Calculations on an osmium dopant on an aluminum site (OsAl) in alpha-aluminum oxide in R-3c (N↑ − N↓ equivalent to 1 μB at q = -2 and 0 μB at q = -3) with DD-r²SCAN (remark: one charge is never the lowest (negative U); a lower electronic state was found; such values missed their lab check) yield a Franck–Condon relaxation energy in charge state -2 after a vertical transition from charge state -3 of 3.05 eV and a Franck–Condon relaxation energy in charge state -3 after a vertical transition from charge state -2 of 3.04 eV.
With HSE06 + Boltzmann transport with a constant mean free path, we obtain for HfIr3B4 in P6_3/m (structure optimized with r2SCAN) (remark: the same calculation in r2SCAN missed its lab check; so anisotropic that a polycrystal's value can lie far from the mean) a low-field Hall coefficient R0 for H ∥ a at T = 295 K of -6.23 ×10⁻¹⁰ m³/C, an ordinary Hall resistivity per unit field ρH/B at 295 K for weak B along c (negative for electron-like conduction) of 1.38 ×10⁻¹⁰ m³/C and an ordinary ⟨RH⟩ (295 K, B → 0, orientation average) of -3.69 ×10⁻¹⁰ m³/C.
Calculations on an O atom (bonded to 3 In and 1 Zn at 2.03 to 2.24 Å) in amorphous InGaZnO4 (defect-free, quenched sample 5) with HSE06 on r²SCAN geometries (remark: such values missed their lab check; a learned potential made the glass) yield an oxygen-17 quadrupolar coupling C_Q of 2.98 MHz.
With r²SCAN, we obtain for the Si-Si pair (Si on Cu's site) in Cu (copper) in Fm-3m (108-site supercell, pair separation 3.66 Å, lattice-site separation 3.57 Å, 4 common host neighbors) (remark: this method missed its lab check on indium's pairs in Cu and Ag; may not be converged with the k-mesh) a binding energy (positive for attraction) of -0.030 eV.
Calculations on Ti2PbC in P63/mmc with r²SCAN (remark: not checked against measurements) yield a total Fermi surface area, summed over both spins of 24.1 Å⁻², a Fermi velocity averaged over the Fermi surface of 5.19 ×10⁵ m/s and a N(EF) of 0.523 states/(eV atom).
With HSE06 on r²SCAN+rVV10 geometries, we obtain for a free-standing (010) film of 6 cation layers cut from polar orthorhombic (Pca21) HfO2 (polar axis c, in-plane lattice relaxed, with areas as cut, bare) (remark: this method missed its lab check; the k-mesh can miss a band edge) a bulk-referenced ionization potential (average of the two surfaces) of 8.70 eV.
Calculations on the reaction GeH3SiH3(g) + H* → SiH3* + GeH4(g) (exchange with a surface group; the molecule's Si atom gives one of its own H atoms to the leaving group, and takes the surface's) at a surface Si atom on H-covered Si(110) (1.25 nm² cell) with rev-vdW-DF2//r²SCAN+rVV10 (remark: not checked against measurements) yield a forward barrier from the adsorbed state of 1.81 eV, a barrier height measured from the separated reactants of 1.55 eV, a reverse activation barrier Ea,r with respect to the adsorbed products of 1.82 eV and an overall Ea (max. rise from any state to a later state, incl. desorption) of 1.81 eV.
Calculations on thermal ALD of Ni2Si on Ni-terminated δ-Ni2Si(100) (b < a < c setting) using a Ni(CO)4/SiHCl3/H2 pulse sequence (doses: 10 Pa for 2 s then 100 Pa for 10 s then 100 Pa for 10 s, with 5 s purges) with a mean-field microkinetic model on rev-vdW-DF2 (worse than guessing on published processes) (remark: this model missed its lab check; growth from the precursor alone may be false; the model has no sink for the precursor's carbon, so any that stays limits growth; unlimited, CVD-like growth from an endless supply of gas, off the film's composition, with solid C favoured) yield a net per-cycle Ni growth at 400 °C of 160000 atoms/nm² and a net per-cycle Si growth at 400 °C of 170 atoms/nm².